Calculated properties

r2SCAN+rVV10 predicts that HfB₂ (112̄0) [P6/mmm] grown on 4H SiC (112̄0) has a shortest interatomic distance across the interface of 1.71 Å and a potential step due to the interface dipole of 0.178 eV.
r2SCAN+rVV10 with HSE06 band edges predicts that I-4 Zr3Te(110) on Fm-3m NaCl(100) (remark: this method failed a lab check: a barrier's change between two metals on one substrate) has an electron injection barrier of 1.34 eV and a hole injection barrier of 5.34 eV.
r2SCAN+rVV10 with HSE06 band edges predicts that a RuO₂ (101) [P4₂/mnm]/InSe (0001) [P6₃/mmc] Schottky contact (remark: this method failed a lab check: a barrier's change between two metals on one substrate) has an electron injection barrier of 0.286 eV and a hole injection barrier of 0.835 eV.
r2SCAN+rVV10 with HSE06 band edges gives a KF (100) [Fm3̄m]/Mg₃NF₃ (100) [Pm3̄m] junction a valence band offset ΔE_v (positive if lower in Mg₃NF₃) of -4.92 eV and a conduction band offset ΔE_c (positive if lower in Mg₃NF₃) of -2.00 eV.
r2SCAN meta-GGA predicts that Be5Zn7P8 (space group P-4m2) has a lattice mismatch strain on Si(001) (best symmetry-preserving match) of 0.1 %, a misfit strain for the best simple symmetry-preserving match to Si(001) of 0.1 % and a strain ε at the optimal simple lattice match with Si(001) of 0.1 %.
HSE06 with spin–orbit coupling predicts that InAs/GaAs0.125Sb0.875 on InP(001) has a conduction band offset ΔE_c (positive if lower in InAs) of 0.941 eV, a valence band offset ΔE_v (positive if lower in GaAs₀.₁₂₅Sb₀.₈₇₅) of -0.600 eV, a calculated E_g(InAs) of 0.319 eV and a calculated E_g(GaAs₀.₁₂₅Sb₀.₈₇₅) of 0.659 eV.
r2SCAN+rVV10 gives ML WSi₂N₄ contacted by W (110) an ideal work of separation (unrelaxed) of 0.429 J/m², an equilibrium interlayer distance d_eq of 3.42 Å, a contact work function of 4.90 eV and a vacuum level change (sheet-covered minus bare surface) of -0.971 eV.
r2SCAN+rVV10 with HSE06 band edges gives a Li₂Se (110) [Fm3̄m]/PbTiO₃ (100) [P4mm] junction a valence band offset ΔE_v (positive if lower in PbTiO₃) of 1.32 eV and a conduction band offset ΔE_c (positive if lower in PbTiO₃) of 2.14 eV.